Simulation summary

Formula & Space group & Case & Theory & Compression modulus [GPa] \\
\hline
InBiTeSe & R3m & 1 + 1 superlattice & N12 & 29 \\